Simulation summary

Calculations on diffusion of the interstitial F along the Σ5 (210)[001] symmetric tilt grain boundary in CsCl-type NiAl with r2SCAN (remark: not checked against measurements) yield a segregation energy from the same defect in bulk NiAl (negative if bound) of -2.04 eV.